ZrTiPd2Si4 (Pm), +1.5% biaxial strain in the (001) plane / DFT (LDA) / calculated E_gap: 0.00 eV
Si2CP4 (#41) / DFT-HSE06 / calculated E_gap: 0.51 eV
Ti8Fe6IrPt (#139), (110)-plane biaxial strain: -3% / HSE12s / calculated E_gap: 0.00 eV
strontium titanium trioxide (#38), fixed BaTiO3 cell / DFT-HSE06 / calculated E_gap: 3.73 eV [experiment: unstrained SrTiO3 (Pm-3m): band gap 3.2 eV (298 K)]
ZrPtS4 (P2/m), +2% biaxial strain in the (100) plane, other dimensions held / rev-vdW-DF2 / calculated E_gap: 0.59 eV
SiSn (I-4) / GW (G0W0 from HSE06) / calculated E_gap: 0.95 eV
Sc4ZnC2Pb (P-6m2) / DFT-HSE06 / calculated E_gap: 0.00 eV
CsMg3ZnPAs2 (#25), (010)-plane biaxial strain: -1% / vdW-DF3-opt2 / calculated E_gap: 0.94 eV